Computed values

α-cristobalite SiO2(101) surface with 4.9 single silanol groups per nm², band of the Si-O stretch of OH bonded to Si (mixed with the motion of the slab's own bonds; the lower in wavenumber of 2 such; 2 modes per cell) at the reacting site after the step O-SiMe3* + SiCl4 → O-SiCl3* + SiMe3Cl (earlier: SiMe3(NMe2) binds at O-H and loses NMe2 as HNMe2), 1.6 nm² cell by HSE06-D3(BJ) (remark: not checked against measurements; the product may have lower forms) => infrared intensity per cell for polarization perpendicular to the surface 67 km/mol
H-terminated Si(100)-(2×1) (one H per dimer atom), band of the bend of SiH bonded to three Si (8 modes per cell) at the reacting site after the step Si-H* + MoOCl4 → Si-MoOCl3* + HCl, 1.2 nm² cell by r²SCAN+rVV10 (remark: not checked against measurements; the product may have lower forms) => infrared intensity per cell for polarization perpendicular to the surface 0.5 km/mol
hydroxylated α-Al2O3(0001) slab bearing 15.3 bridging OH per square nanometer of surface, band of the Si-O stretch of O bonded to two Al and Si (one mode per cell) at the reacting site after the step O-H* + SiPh(OMe)3 → O-SiPh(OMe)2* + MeOH, 1.4 nm² cell by rev-vdW-DF2 (remark: not checked against measurements; the product may have lower forms) => infrared intensity per cell for polarization perpendicular to the surface 160 km/mol
β-Si3N4(0001) with 6.0 NH2 and 6.0 NH per nm², band of the scissor of NH2 bonded to Si (the lower in wavenumber of 2 such; 2 modes per cell) at the reacting site after the step Ru(chd)(CO)3 → Ru(chd)(CO)2* + CO (chd = 1,3-cyclohexadiene), 1.5 nm² cell by r²SCAN+rVV10 (remark: not checked against measurements; the product may have lower forms) => infrared intensity per cell for polarization perpendicular to the surface 27 km/mol